| crystal | case | functional | remark | O 1s core ionization energy (relative to the vacuum level of the surface with no adsorbate, calibrated using one experimental peak) [eV] | O 1s core-level shift with respect to the substrate line [eV] |
|---|---|---|---|---|---|
| (-111)-oriented monoclinic HfO$_2$ after surface hydroxylation (2.3 × 10¹⁴ terminal and 2.3 × 10¹⁴ bridging OH groups/cm²) | surface O atom (bonded to H and Hf, and to Si of the adsorbate; donating an H bond to O; 0.2 Å above the adsorbate-free surface's top heavy atom) beside intact adsorbed SiI4, adsorption density 0.76 nm⁻² | HSE06 ΔSCF on r2SCAN+rVV10 geometries | its lab check passed, but had no case like this; partly dissociated, with a bond stretched by over 18%; at best metastable, as a reacted form is lower | 537.74 | 2.54 |